DFT results

At the r2SCAN level, Pd12In3Sn (P4/mmm) shows a 4d-projected local density of states at the Fermi level per eV per palladium atom of 0.69, a 5s-projected local density of states at the Fermi level per eV per indium atom of 0.19, a 5p-projected local density of states at the Fermi level per eV per indium atom of 0.16, a 5s-projected local density of states at the Fermi level per eV per tin atom of 0.15 and a 5p-projected local density of states at the Fermi level per eV per tin atom of 0.21.